## diamond (C), complex formed by a C self-interstitial and substitutional Sn, charge +1, Cs symmetry, further mode above the host's phonon bands: the 2nd highest of 4 calculated, largest on a C with 4 C as neighbours
r²SCAN results
remark: the defect has a further local mode, which wasn't calculated
ν_harm: 1446 cm-1

## polar orthorhombic HfO2 (space group 29) with cation-site Gd at 12.5% and compensating O vacancies on 3.12% of the O sublattice, in-plane lattice fixed to the polar phase's (111) plane at 0% biaxial strain, most stable orientation of this phase, one Hf28Gd4O62 special quasirandom structure
r²SCAN results
remark: not checked against measurements
energy difference from the polar Pca2_1 film, E − E_film(Pca2_1): 0.0 meV per formula unit